Calculated properties

## Ti4TaGe3 (space group C2/c), germanium-site arsenic (next to 2 Ge and 8 Ti), 1 of 12 replaced
HSE06 results
substitution energy: -0.5 eV

## Cd2SeTe (space group P4/nmm), (100) slab, thickness t = 4.2 Å
HSE06 results
calculated smallest direct gap: 1.351 eV

## MnRhTe, (110) film, about 11 Å thick (on the ordered crystal's own axes), with Cd for the outermost Mn
PBEsol results
net magnetic moment: 0.7 μB/atom

## CdZn2STe2 (space group Imm2), (010) surface, 12.8 Å film
HSE06 results
surface energy: 0.3 J/m2

## Ca3Pd2Ga3Ge (space group P-62m), (10-10) slab, thickness t = 12.6 Å
PBEsol results
work function: 2.9 eV

## CV2 (space group P-3m1), vanadium-site tin, doped with 16.7% tin
r2SCAN results
remark: doubtful: the average over energy may be far from the value at the Fermi level itself, and can even change the other way
density of states within about 0.4 eV of the Fermi level: 0.534 states/eV per atom

## Ti8Nb (space group I4/mmm), (001) slab, thickness t = 8.0 Å
r2SCAN results
density of states within about 0.2 eV of the Fermi level: 1.835 states/eV per atom

## Ni4AgAl5 (space group P4/mmm)
HSE12s results
density of states within about 0.4 eV of the Fermi level: 0.254 states/eV per atom